Calculated properties

formula; case; functional; remark; mean O-Al bond length to the surface [Å]; mean Bader charge of the largest adsorbed fragment of a molecule [e]; change in the surface-normal dipole moment per cell compared with the uninhibited surface, positive if its positive end is on the vacuum side [e Å]
amorphous Al2O3 with 7.2 OH per nm²; inhibitor layer of isopropanol (bound by iPrOH + OH* → C3H7O* + H2O), 1.11 nm² cell, 0.9 molecules per nm²; r²SCAN+rVV10; "one patch of a glass that a learned potential made; the slab has a lower form"; 1.86; -0.87; 0.09